{"compound": "densified amorphous SiO2", "system": "reaction Si-O + H2 → Si-H + H-O of one molecule with one Si-O bond, mean over 3 typical bonds", "method": "r2SCAN+rVV10", "remark": "barely checked against measurements; the glass is a bond-switching model; probably about 0.2 eV too low, to judge by coupled cluster on molecules; at some sites a higher saddle may lie on the way", "TS energy (relative to the isolated molecule and bare glass) [eV]": 2.72, "E_TS − E(lowest state of the molecule beside the bond) [eV]": 2.59}